First-principles data

crystal & space group & system & method & remark & result & lab value \\
\hline
Zr3Ti3CN2 & P-31m & superlattice, 2/2 stacking & HISS & doubtful: the cells may be in different spin or electronic states, so their differences needn't come from the stated change & net magnetic moment μ 0.06 μ_B/atom & - \\
L21 TaNi2Al & - & - & DFT (r2SCAN) & - & formation enthalpy -0.47 eV atom⁻¹ & - \\
LaAgCdP2 & P3m1 & - & hybrid DFT (HSE06) & - & formation enthalpy -0.82 eV atom⁻¹ & - \\
Ge4SeSTe2 & Pm & superlattice, 1/1 stacking & mTASK & - & hole effective mass (harmonic mean over directions) 0.331 m_0; median energy of optical excitations 3.581 eV & - \\
Li2TaNbFe2Sn2 & P-4m2 & superlattice, 1/1 stacking & mBJ & - & hole effective mass (harmonic mean over directions) 0.924 m_0 & - \\
Hf2Sn2S2Se5Te & P3m1 & superlattice, 4/4 stacking & r2SCAN-L & - & DOS within ~0.4 eV of EF 0.141 states/eV per atom & - \\
La2Ni4InPb & P2/m & superlattice, 2/2 stacking & DFT (r2SCAN) & - & mean atomic volume 19.9 Å³/atom & - \\
Sn2SeS & P-1 & superlattice, 4/4 stacking & r2SCAN+rVV10 & - & electron effective mass 0.20 m_0 & - \\
NiO (nickel oxide) & P42/mmc & - & WC & - & compression modulus 207 GPa & NiO (phase not stated): bulk modulus = 199 GPa (298 K, isothermal) \\
scheelite hafnium germanate & - & - & PBEsol0 & - & median energy of optical excitations 12.33 eV & - \\
PbCu2O3 & Pmmn & - & DFT (r2SCAN) & - & formation enthalpy -0.80 eV atom⁻¹ & - \\
Mg2Ga2S5 & - & two-dimensional (2D) nanosheet, two monolayers stacked with a 180° twist, sulfur above sulfur & r2SCAN+D4 & - & computed Eg (direct) 1.889 eV & - \\
MgMnW2O8 & P-1 & 2 + 2 superlattice & hybrid DFT (HSE06) & not the ground state & electron effective mass 2.01 m_0 & - \\
MgCdTe2 & P-3m1 & 3 + 3 superlattice & SG4 & - & mean atomic volume 26.4 Å³/atom & - \\
BaSrMg2O8 & C2 & superlattice, 2/2 stacking & TASK & - & hole effective mass (harmonic mean over directions) 2.536 m_0 & - \\
RbBaP & F-43m & - & DFT-PBEsol & - & formation enthalpy -0.61 eV atom⁻¹ & - \\